Simulation summary

An O atom (bonded to 1 In and 2 Zn; 2.53 Å from the defect) at interstitial H (charge +1; as a hydroxyl; nearest metals In at 2.6 Å, In at 2.6 Å, Zn at 3.7 Å, Zn at 3.7 Å and Zn at 3.8 Å) in amorphous InGaZnO4 of low density (4.75 g/cm³) was studied in DFT (r2SCAN) (remark: such values missed their lab check; a learned potential made the glass), where its NQCC C_Q for ¹⁷O equals 4.82 MHz and its electric-field-gradient (EFG) asymmetry η equals 0.33.